DFT results

| crystal | symmetry | system | theory | remark | result |
|---|---|---|---|---|---|
| a single In adatom on Al(110) | - | - | transition-state theory on PBEsol with r²SCAN+rVV10's prefactor | the same calculation in r2SCAN+rVV10 missed its lab check on barriers; the prefactor is assumed, and may be tenfold off | exchange rate per path with a surface atom at 25 °C 820 s⁻¹; exchange rate per path with a surface atom at 100 °C 62000 s⁻¹; exchange rate per path with a surface atom at 250 °C 8.6e+06 s⁻¹; exchange rate per path with a surface atom at 400 °C 1.3e+08 s⁻¹ |
| AlN(10-10), with one NH2 on each top Al and one H on each top N | - | reaction N-H* + SiH2(NEt2)2 → N-SiH2(NEt2)* + HNEt2 (first ligand exchange), 0.93 nm² cell | HSE06-D3(BJ)//r²SCAN+rVV10 | - | calculated electronic gap of the thin slab model with its surface states prior to the reaction step 4.89 eV; highest occupied level of the slab relative to the vacuum level before the reaction -5.95 eV; E_LUMO − E_vac of the slab before reaction -1.06 eV; calculated thin-slab Eg including surface states after reaction and desorption of any gaseous byproduct 4.63 eV; highest occupied orbital energy E_HOMO of the reacted slab (vacuum level at zero, any gaseous product desorbed) -5.68 eV; slab LUMO energy relative to vacuum after the reaction step (any gaseous product removed) -1.05 eV |
| cleavage of Ge-O in Ge(SiH₃)₃-OH by OH⁻ in water, Ge(SiH₃)₃-OH being a cluster model of SiGe | - | 1 M etchant, 3 more waters treated explicitly, associative channel | LC-ωPBE-D3(BJ)/SMD//B3LYP-D4 | this method missed its lab check | ΔG‡(25 °C, largest rise from reactants or any earlier minimum) 33.3 kJ mol⁻¹; decadic logarithm of the Eyring–Polanyi rate per bond in s⁻¹ at 25 °C with etchant at 1 mol dm⁻³ 7.0 |
| bare m-HfO₂(001) surface | - | surface Hf atom (bonded to 6 O; 0.9 Å below the adsorbate-free surface's top heavy atom) beside intact adsorbed hexafluorobutadiene, θ = 0.95 nm⁻² | HSE06 ΔSCF on r²SCAN+rVV10 geometries | its lab check passed, but had no case like this; the surface is metastable, as it has a lower form; at best metastable, as a reacted form is lower; a bond of the surface opens; less sure for a transition metal in a compound | XPS chemical shift of Hf 4f7/2 from the substrate component 0.04 eV |
| a free-standing (011) film of 8 cation layers cut from polar orthorhombic (Pca21) ZrO2 | - | polar axis c, with 1 × (O replaced by N on the positive face and O replaced by F on the negative face) per 38 Å² cell | r²SCAN+rVV10 | not checked against measurements; the bare film is only metastable | energy change from the bare film (per pair of charges put on the faces, taking up HF and NH3 and giving off H2O, negative if favorable) 0.002 eV; ionisation potential shift relative to the clean slab (measured from the bulk valence band maximum, averaged over the two faces) 0.21 eV |
| wurtzite gallium nitride | P6₃mc, hexagonal | Ag-on-Ga substitution (Ag_Ga), S = 3/2 center, net charge +1, symmetry ~C3v | hybrid DFT (HSE06) | - | sum of Ag atomic spin populations 0.54 electrons; sum of Ga atomic spin populations -0.02 electrons; sum of N atomic spin populations 2.48 electrons |
| bare W(110) | - | surface W atom (bonded to H and 10 W; level with the adsorbate-free surface's top heavy atom; one of 3 alike) beside reacted H2Se (split into Se (on W) and 2 × H (on W)), coverage 0.88 per nm² | RPBE ΔSCF on r²SCAN+rVV10 geometries | its lab check passed, but had no case like this; other products may be lower | W 4f7/2 binding energy (referenced to the Fermi level, calibrated to one measured line) 31.20 eV; XPS chemical shift of W 4f7/2 from the substrate component -0.19 eV |
| bare, unpassivated (111) Cu₂O | - | C atom (in C5HF6O2; bonded to O and 2 C; one of 2 alike) of reacted hexafluoroacetylacetone (enol) (split into C5HF6O2 (on Cu) and H (on O)), θ = 0.81 nm⁻² | PBEsol ΔSCF on r²SCAN+rVV10 geometries | not checked against measurements; another termination may be more stable; the surface is metastable, as it has a lower form; includes a rearrangement of the slab; other products may be lower; less sure, as electrons probably drifted into a level that the hole pulls down | core-level C 1s binding-energy shift (relative to C bonded to O and 2 C in gaseous Hhfac, a mean over 2 such atoms) -2.97 eV |